Computed values

- In3SbPAs (P3m1): PET-OMAD-S+D3(BJ) (machine-learned potential) compression modulus 55 GPa